DFT results

At the r²SCAN+rVV10 level, Zn3O(SO4)2 (space group P21/m) shows a formation energy from the elements of -1.60 eV atom⁻¹. Measurements on Zn3O(SO4)2 (phase not stated) find a formation enthalpy of -2320.4 kJ/mol (298 K). According to r²SCAN, Ti2Be2Ga (space group P4/mbm, no. 127) has a formation energy from the elements of -0.36 eV atom⁻¹. According to r²SCAN, Mn3Fe4 (space group I4/mmm, no. 139) has a formation energy from the elements of 0.06 eV atom⁻¹. According to r²SCAN+rVV10, Ba3CuZn3 (space group C2/m, no. 12) has a formation energy from the elements of -0.12 eV atom⁻¹. At the HSE06 level, AgMg2GaTe4 (space group I-42m) shows a formation energy from the elements of -0.71 eV atom⁻¹. At the r²SCAN level, Na2AgIn2 (space group R-3m, no. 166) shows a formation energy from the elements of -0.14 eV atom⁻¹. According to r²SCAN+rVV10, Ca2SiO4 (space group Imma) has a formation energy from the elements of -3.24 eV atom⁻¹. Experiment gives Ca2SiO4 (β, P21/c) a formation enthalpy of -538 kcal/mol (single crystal, 298 K). According to r²SCAN, V6MnGa (space group Pm-3) has a formation energy from the elements of -0.17 eV atom⁻¹. At the r²SCAN level, Ag3InF6 (space group P21/c) shows a formation energy from the elements of -1.83 eV atom⁻¹. According to HSEsol, La15Mo8SbO48 (space group Cm, no. 8) has a formation energy from the elements of -2.89 eV atom⁻¹. According to r²SCAN+rVV10, Sc4Ga2N (space group I4/mmm) has a formation energy from the elements of -1.03 eV atom⁻¹. According to HSE06, SrW2O6 (space group Pnma, no. 62) has a formation energy from the elements of -2.33 eV atom⁻¹. At the r²SCAN level, V2WRe (space group Fm-3m, no. 225) shows a formation energy from the elements of -0.29 eV atom⁻¹. At the r²SCAN level, Ti2WPd (space group P4/mmm, no. 123) shows a formation energy from the elements of -0.35 eV atom⁻¹. According to HSE06, KAg3Ta12O32 (space group P222, no. 16) has a formation energy from the elements of -2.64 eV atom⁻¹. At the r²SCAN level, TiGeO4 (space group Cmcm, no. 63) shows a formation energy from the elements of -2.44 eV atom⁻¹. At the r²SCAN+rVV10 level, Mg6Cd2O (space group Fm-3m, no. 225) shows a formation energy from the elements of -0.58 eV atom⁻¹. At the r²SCAN level, Pt7Ag3 (space group Amm2, no. 38) shows a formation energy from the elements of 0.02 eV atom⁻¹. At the r²SCAN level, Hf27C18N9H (space group P3m1, no. 156) (without spin polarization) shows a formation energy from the elements of -1.36 eV atom⁻¹. At the r²SCAN level, Zr3WN6 (space group Iba2) shows a formation energy from the elements of -1.40 eV atom⁻¹. According to r²SCAN, L12 TiZn3 (space group Pm-3m, no. 221) has a formation energy from the elements of -0.22 eV atom⁻¹. According to r²SCAN+rVV10, Li2PdGe (space group F-43m, no. 216) has a formation energy from the elements of -0.54 eV atom⁻¹. At the r²SCAN+rVV10 level, PbGe2I6 (space group R-3m, no. 166) shows a formation energy from the elements of -0.44 eV atom⁻¹. At the r²SCAN+D4 level, alpha-GaGeTe shows a formation energy from the elements of -0.28 eV atom⁻¹. According to r²SCAN, CaPd4Sb2 (space group P42/mnm, no. 136) has a formation energy from the elements of -0.66 eV atom⁻¹. At the r²SCAN+rVV10 level, Sc6NiTe2 (space group P-62m) shows a formation energy from the elements of -0.76 eV atom⁻¹. At the r²SCAN level, YWB4 (space group Pbam, no. 55) shows a formation energy from the elements of -0.64 eV atom⁻¹. At the r²SCAN level, Ti8Mo2Rh (space group C2/m, no. 12) shows a formation energy from the elements of -0.20 eV atom⁻¹. According to r²SCAN, Ti3AuO (space group Pm-3m, no. 221) has a formation energy from the elements of -1.42 eV atom⁻¹. At the PBEsol level, Y5CS4 (space group I4/m, no. 87) shows a formation energy from the elements of -1.86 eV atom⁻¹. According to r²SCAN, Zr2Si3 (space group Fmmm) has a formation energy from the elements of -0.74 eV atom⁻¹. At the r²SCAN level, NaCuSn3 (space group I4mm, no. 107) shows a formation energy from the elements of -0.06 eV atom⁻¹.